Calculated properties

Formula; Space group; Theory; Remark; Result
orthorhombic RhSb; Pnma; DFT (r2SCAN); -; "phonon cutoff frequency 219 cm^-1; ⟨ω_ph⟩ 142 cm^-1; Debye temperature from the first moment of the phonon density of states 272 K; width of the largest phonon bandgap 0 cm^-1; vibrational energy at 0 K 26.4 meV per atom; specific heat at constant volume at 298 K 0.213 J g⁻¹ K⁻¹"
hexagonal Ca3CoC3N3; P63/m; DFT (r2SCAN); -; "phonon cutoff frequency 1800 cm^-1; ⟨ω_ph⟩ 457 cm^-1; Debye temperature from the first moment of the phonon density of states 877 K; width of the largest phonon bandgap 1023 cm^-1; vibrational energy at 0 K 85.0 meV per atom; specific heat at constant volume at 298 K 0.700 J g⁻¹ K⁻¹"
Li2O2; P42/mnm; DFT (r2SCAN); -; "phonon cutoff frequency 881 cm^-1; ⟨ω_ph⟩ 414 cm^-1; Debye temperature from the first moment of the phonon density of states 794 K; width of the largest phonon bandgap 145 cm^-1; vibrational energy at 0 K 77.0 meV per atom; specific heat at constant volume at 298 K 1.55 J g⁻¹ K⁻¹"
trigonal RuBiCaO6; P-31c; DFT (r2SCAN); -; "phonon cutoff frequency 657 cm^-1; ⟨ω_ph⟩ 344 cm^-1; Debye temperature from the first moment of the phonon density of states 660 K; width of the largest phonon bandgap 58 cm^-1; vibrational energy at 0 K 64.0 meV per atom; specific heat at constant volume at 298 K 0.391 J g⁻¹ K⁻¹"
Sr2ScAlO5; Cmc21; DFT (r2SCAN); -; "phonon cutoff frequency 820 cm^-1; maximum ω_LO(Γ) 820 cm^-1; ⟨ω_ph⟩ 346 cm^-1; Debye temperature from the first moment of the phonon density of states 664 K; width of the largest phonon bandgap 0 cm^-1; vibrational energy at 0 K 64.3 meV per atom"
rhombohedral CoTb7I12; R-3; r²SCAN+rVV10; may be too low, without LO-TO splitting; phonon cutoff frequency 260 cm^-1
monoclinic TeSe2; C2; r²SCAN+rVV10; -; "phonon cutoff frequency 217 cm^-1; ⟨ω_ph⟩ 115 cm^-1; Debye temperature from the first moment of the phonon density of states 221 K; width of the largest phonon bandgap 27 cm^-1; vibrational energy at 0 K 21.4 meV per atom; specific heat at constant volume at 298 K 0.254 J g⁻¹ K⁻¹"
beta-dicalcium silicate; P21/c; DFT (r2SCAN); -; "phonon cutoff frequency 1059 cm^-1; maximum ω_LO(Γ) 1059 cm^-1; ⟨ω_ph⟩ 406 cm^-1; Debye temperature from the first moment of the phonon density of states 779 K; width of the largest phonon bandgap 281 cm^-1; vibrational energy at 0 K 75.5 meV per atom"